Calculated properties

GW (G0W0@PBEsol) run on rhombohedral elemental sulfur [R-3, #148], (11-20)-plane biaxial strain: -1.5% finished: calculated band gap = 3.70 eV; vs lab value: unstrained S (native sulfur, Fddd): band gap 2.6 eV (approximate)